Simulation summary

An isolated sheet of MoSeTe was studied in DFT-PBEsol, where its mean distance to the nearest neighbour equals 2.593 Å, its height between the outermost atoms equals 3.598 Å, its lattice constant a equals 3.316 Å and its mean distance from the Mo site to its 6 nearest neighbours equals 2.630 Å.

Within DFT-PBEsol, orthorhombic NbTi3Si4 (Pmmm, #47) (+1.5% biaxial strain in the (001) plane, other dimensions held) is found to have a mean distance to the nearest neighbour of 2.604 Å, a shortest distance from Nb to its first shell of neighbours of 2.639 Å and a longest distance from Nb to its first shell of neighbours of 2.899 Å.